Simulation summary

At the r²SCAN level, the (110) surface of NpO2 (space group No. 225) (9.4 Å thick) (remark: doubtful: it includes the strain energy of another functional's geometry) shows a surface energy of 1.35 J m-2.
According to optB88-vdW, the (101) surface of Pt3Cu4 (space group I4/mmm) (8.2 Å film) (remark: doubtful: it includes the strain energy of another functional's geometry) has a surface energy of 1.96 J m-2.
At the GAM level, the (11-20) surface of RhTeS2 (space group No. 166) (3.5 Å thick) (remark: doubtful: it includes the strain energy of another functional's geometry) shows a surface energy of 0.25 J m-2.
At the PET-MAD-S 1.6 (machine-learned potential) level, the (001) surface of Na5InS4 (space group P21/m) (15.6 Å film) shows a surface energy of 0.36 J m-2.